Calculated properties

Q: What does PET-OMat-S (machine-learned potential) give for the (010) surface of Fe2NiB (Pnma) (9.8 Å film)?
A: The surface energy is 2.70 J/m².

Task: estimate the HSE06 hybrid DFT result for Nb substituting for Hf in NaLaHf2O6 (Imm2) (1 in 8) (remark: doubtful: it includes the strain energy of another functional's geometry).
Answer: substitution energy 3.24 eV

Task: estimate the rev-vdW-DF2 result for ordered Ga0.75In0.25Se0.5S0.5 (No. 8).
Answer: lattice constant a 6.520 Å, lattice constant b 3.766 Å, lattice constant c 16.02 Å, density 4.609 g/cm³, mean distance to the nearest neighbour 2.465 Å and mean distance from In to its 4 nearest neighbours 2.543 Å

Q: What does r2SCAN meta-GGA give for GaNiTa (No. 216)?
A: The calculated widest gap near the Fermi level is 0.543 eV and the calculated gap between filled and empty levels is 0.543 eV.

Q: What does HSE06 hybrid DFT give for a H_{i}^{×} center in S2Sc3Si (No. 71) (30-atom cell, from the pure elements) (remark: doubtful: it includes the strain energy of another functional's geometry)?
A: The defect formation energy is 0.56 eV.

Task: estimate the DFT (PBEsol) result for In2S2Se (No. 15).
Answer: energy of formation -0.54 eV per atom

Task: estimate the r2SCAN+SOC result for the (11-20) ordered Hf0.5Ti0.5N surface (No. 194) (4.6 Å film) (remark: doubtful: it includes the strain energy of another functional's geometry).
Answer: surface energy 2.76 J/m²

Task: estimate the HSE06 hybrid DFT result for the (100) surface of BiPO4 (Cmcm) (10.5 Å film).
Answer: calculated smallest direct gap 4.902 eV

Q: What does HSE06 hybrid DFT give for ordered MnAl0.25Ga0.75Ge (No. 107) (remark: doubtful)?
A: The energy of formation is -0.06 eV per atom.

Task: estimate the r2SCAN+D3(BJ) result for a two-dimensional (2D) nanosheet of ordered Zr0.6Ti0.4S2 (No. 12) (1 layer).
Answer: electron affinity 5.64 eV

Q: What does v2-sregTM give for a Fe_{Rh} center (14-fold site) in Pt3RhSc3 (No. 148) (1 in 4)?
A: The density of states within about 0.4 eV of the Fermi level is 0.595 states/eV per atom, the spin polarisation near the Fermi level is -6.74 %, the net spin moment of the cell is 3.425 μB and the largest spin moment on one atom is 3.110 μB.

Task: estimate the HSE06+D3 result for a two-dimensional (2D) nanosheet of PtS8Sn3 (No. 10) (2 layers).
Answer: calculated band gap 2.59 eV

Q: What does r2SCAN meta-GGA give for the (100) CInZr3 surface (No. 12) (9.7 Å film)?
A: The mean distance to the nearest neighbour is 2.397 Å, the distance between the film's outermost nuclei is 7.568 Å and the shortest distance between two atoms is 2.175 Å.

Task: estimate the r2SCAN meta-GGA result for the (110) Al4Co2NbRu3 surface (No. 99) (4.2 Å film) (remark: doubtful).
Answer: work function 4.58 eV

Task: estimate the MS-B86bl result for Sb substituting for Sn (site 1 of 2) in GdRu4Sn6 (I-42m) (16.7% Sb) (remark: doubtful: the average over energy may be far from the value at the Fermi level itself, and can even change the other way).
Answer: density of states within about 0.4 eV of the Fermi level 0.243 states/eV per atom

Q: What does sX-LDA give for the (010) Ga2InP2Sb surface (No. 8) (8.2 Å film)?
A: The electron affinity is 4.08 eV.

Q: What does r2SCAN meta-GGA give for an Al_{Ga} center in GaO4Zn3 (No. 121) (1 in 4)?
A: The substitution energy is -2.58 eV.

Q: What does SevenNet-l3i5 (machine-learned potential) give for Al2BaPt2 (No. 139)?
A: The shear modulus (Hill average) is 22.02 GPa, the Young's modulus (Hill average) is 58.58 GPa, the elastic constant C11 is 80.30 GPa, the elastic constant C12 is 46.68 GPa, the elastic constant C13 is 46.62 GPa and the elastic constant C33 is 76.68 GPa.

Task: estimate the r2SCAN meta-GGA result for a Va_{Sc}^{×} center (14-fold site) in OSc4Zr (No. 2) (36-atom cell).
Answer: mean outward shift of the defect site's first shell of neighbours 0.154 Å and largest shift of a host atom 0.164 Å

Task: estimate the DFT (PBEsol) result for the (001) surface of NiTa2O6 (P42/mnm) (4.5 Å film).
Answer: largest spin moment on one atom 1.374 μB

Task: estimate the r2SCAN+D3(BJ) result for a Va_{Se}^{×} center (next to 3 In and 1 Sn) in ordered Sn0.5Ge0.5In2Se4 (No. 160) (28-atom cell, from the pure elements) (remark: doubtful: it includes the strain energy of another functional's geometry).
Answer: defect formation energy 0.80 eV

Task: estimate the optB88-vdW result for PPd6Sb2 (No. 189).
Answer: density of states within about 0.2 eV of the Fermi level 0.573 states/eV per atom

Task: estimate the HSE06 hybrid DFT result for the (100) surface of LaScP (I4/mmm) (4.2 Å film).
Answer: work function 2.84 eV

Experiment gives KNa2 (P63/mmc) a = 7.5, c = 12.3 Å (MgZn2 type (C14)).
Task: estimate the r2SCAN meta-GGA result for MgZn2-type KNa2.
Answer: lattice constant a 7.456 Å and lattice constant c 12.30 Å

Q: What does HSE06 hybrid DFT give for the (100) GeO6ScTa surface (No. 102) (4.6 Å film)?
A: The surface energy is 0.99 J/m².

Q: What does MACE-MPA-0+D3(BJ) (machine-learned potential) give for Ga6P5Sb (No. 8)?
A: The volume is 21.2 Å³ per atom.

Task: estimate the r2SCANh result for SeSi2 (No. 11).
Answer: calculated band gap 0.55 eV

Q: What does HSE12 give for a (001) film of Nb (about 14 Å thick, with Ti for the outermost Nb)?
A: The calculated band gap is 0.00 eV.

Q: What does DFT-LDA give for an Al_{Cu} center in chalcopyrite-type CuN2P (1 in 8)?
A: The calculated widest gap near the Fermi level is 1.132 eV and the calculated gap between filled and empty levels is 0.000 eV.

Task: estimate the DFT-LDA result for Y3SeS2 (P-3m1).
Answer: density of states within about 0.4 eV of the Fermi level 0.487 states/eV per atom

Task: estimate the BEEF-vdW result for the (101) surface of Nb2Pd (I4/mcm) (4.0 Å film).
Answer: work function 4.23 eV

Task: estimate the r2SCAN meta-GGA result for the (110) surface of Zr2Ti2CrN5 (I4/mmm) (6.6 Å film).
Answer: net moment 0.32 μB per atom